{"compound": "CaAuBi", "space_group": "Cmc21", "system": "Cd substituting for Au, 1 in 8", "method": "DFT-PBEsol", "density of states within about 0.4 eV of the Fermi energy [states/eV per atom]": 0.325}
{"compound": "HgZn4S2Te3", "space_group": "Cm", "system": "neutral S-on-Te antisite (next to 1 Hg and 3 Zn), 30-atom cell, from the pure elements", "method": "PET-MAD-S 1.6+D3(BJ) (machine-learned potential)", "ΔEf [eV]": -0.67}
{"compound": "YMn2Si2 (100)", "space_group": "I4/mmm, #139", "system": "7.7 Å thick film", "method": "DFT-HSE06", "theoretical band gap [eV]": 0.00}
{"compound": "CaMgMo2O8", "space_group": "P2, #3", "method": "DD-RSH-CAM", "theoretical band gap [eV]": 5.18}
{"compound": "MgIr2Sn2", "space_group": "P-3m1, #164", "method": "r²SCAN+SOC", "density of states within about 0.2 eV of the Fermi energy [states/eV per atom]": 0.404}
{"compound": "Y2PtAg", "space_group": "P4/mmm", "method": "DFT-PBEsol", "C33 [GPa]": 118.5, "C44 [GPa]": 36.82, "Hill-averaged Poisson ratio": 0.351, "vL (polycrystal) [km/s]": 3.852, "transverse sound velocity vt of the polycrystalline aggregate [km/s]": 1.846, "ΘD (elastic) [K]": 221.5}
{"compound": "chalcopyrite CdSiAs2", "space_group": "I-42d", "system": "Zr substituting for Cd, 1 in 8", "method": "MACE-MPA-0+D3(BJ) (machine-learned potential)", "ΔE_sub [eV]": -0.30}
{"compound": "Mg2Ru2Sn", "system": "(100) film, ~10 Å thick, indexed on the ordered crystal's axes, outermost Mg replaced by Cd", "method": "DFT-HSE06", "remark": "doubtful: the cells may be in different spin or electronic states, so their differences needn't come from the stated change", "density of states within about 0.2 eV of the Fermi energy [states/eV per atom]": 0.318}
{"compound": "La2GdAl3F18", "space_group": "Immm, #71", "method": "HISS", "remark": "doubtful: it includes the strain energy of another functional's geometry", "ΔH_mix relative to LaAlF6 (Fm-3m) and GdAlF6 (Fm-3m) [meV per atom]": 2.698}
{"compound": "In3Ga3SSe5", "system": "Pb_Ga (next to 1 In, 2 S and 1 Se) in a sheet, 1 out of 9", "method": "DFT-r2SCAN", "work function Φ [eV]": 5.08}
{"compound": "FeAlGe", "space_group": "P4/nmm, #129", "method": "rev-vdW-DF2", "remark": "doubtful: it includes the strain energy of another functional's geometry", "enthalpy of formation [eV per atom]": -0.28}
{"compound": "SrHfO3", "space_group": "Cmcm, #63", "system": "Ru_Sr (4-fold site), 1 out of 8", "measured": "undoped SrHfO3 (cubic perovskite, Pm-3m): band gap = 6.1 eV", "method": "DSH", "remark": "doubtful", "theoretical largest gap near EF [eV]": 3.663}
{"compound": "CoNi3Si4", "space_group": "R3, #146", "system": "neutral Ni_Si (next to 2 Co, 5 Ni and 6 Si), supercell size: 32 atoms, reference: pure elements", "method": "DFT-PBEsol", "ΔEf [eV]": -0.55}
{"compound": "Ba2IrO4", "space_group": "I4/mmm", "system": "Rb substituting for Ba, 1 in 10", "method": "DFT-PBEsol", "density of states within about 0.4 eV of the Fermi energy [states/eV per atom]": 0.485}
{"compound": "Ti4Ni4Ge3Si5", "space_group": "Pm, #6", "system": "Pt_Ni (site 1 of 4), 1 out of 8", "method": "vdW-DF2", "remark": "doubtful: it includes the strain energy of another functional's geometry", "ΔE_sub [eV]": -0.44}
{"compound": "NiRu7Si12", "space_group": "C222", "method": "DFT-r2SCAN", "V/N [Å3/atom]": 13.6}
{"compound": "Ti13Si3", "space_group": "Pmm2, #25", "method": "r²SCAN+SOC", "density of states within about 0.4 eV of the Fermi energy [states/eV per atom]": 0.961}
{"compound": "škáchaite (CaCoC2O6)", "system": "neutral Va_C, supercell size: 40 atoms, reference: pure elements", "method": "r²SCAN+rVV10", "ΔEf [eV]": 5.95}
{"compound": "Sc8P2As2Bi3Sb", "space_group": "C2/m", "method": "DFT-HSE06", "theoretical band gap [eV]": 0.00}
{"compound": "BaAu (100)", "space_group": "Pnma, #62", "system": "16.5 Å thick film", "method": "DFT-HSE06", "density of states within about 0.2 eV of the Fermi energy [states/eV per atom]": 0.627}
{"compound": "Ag2Te3 (010)", "space_group": "Immm, #71", "system": "4.3 Å thick film", "method": "r²SCAN+D3(BJ)", "density of states within about 0.2 eV of the Fermi energy [states/eV per atom]": 0.452}
{"compound": "ordered Hf0.5Zr0.5Si2", "space_group": "P-1, #2", "method": "DFT-HSE06", "theoretical band gap [eV]": 0.00}
{"compound": "orthorhombic CuGeO3", "space_group": "Pmma, #51", "system": "sheet, layer number N = 1", "method": "rVV10+SOC", "remark": "not the ground state; doubtful", "magnetic moment [μB per atom]": 0.00}
{"compound": "BaNiGe2 (11-20)", "space_group": "R-3m, #166", "system": "8.1 Å thick film", "method": "r²SCAN+rVV10", "work function Φ [eV]": 3.13}
{"compound": "Zr10Mo10B2C13", "space_group": "P1, #1", "system": "far configuration", "method": "DFT-HSE06", "density of states within about 0.4 eV of the Fermi energy [states/eV per atom]": 0.369}
{"compound": "Hf2ZrTiN2", "space_group": "Amm2, #38", "method": "DFT (LDA)", "density of states within about 0.4 eV of the Fermi energy [states/eV per atom]": 0.494}
{"compound": "SrMnF6", "space_group": "R-3m", "system": "(11-20) surface, 7.1 Å film", "method": "PET-OMat-S (machine-learned potential)", "γ_surf [J m⁻²]": 0.14}
{"compound": "Na2TaNbSe3Te", "space_group": "Cm, #8", "method": "DFT-PBEsol", "mean bond length at the Nb site for 6-fold coordination [Å]": 2.654, "mean bond length at the Ta site for 6-fold coordination [Å]": 2.648}
{"compound": "In6GaTe6Se", "space_group": "Cm, #8", "system": "neutral Va_Te (site 4 of 6), supercell size: 42 atoms, reference: pure elements", "method": "mBEEF", "remark": "doubtful: it includes the strain energy of another functional's geometry", "ΔEf [eV]": 1.00}
{"compound": "MgCdZnSe3", "space_group": "Imm2", "method": "DFT-r2SCAN", "electron effective mass m* [m_e]": 0.15}
{"compound": "A15 Mo3Ge", "system": "In_Mo, 1 out of 24", "method": "r²SCAN+SOC", "density of states within about 0.4 eV of the Fermi energy [states/eV per atom]": 0.507}
{"compound": "CrCo5", "space_group": "C2/m", "system": "(100) surface, 11.0 Å film", "method": "DFT-PBEsol", "remark": "doubtful", "magnetic moment [μB per atom]": 0.81}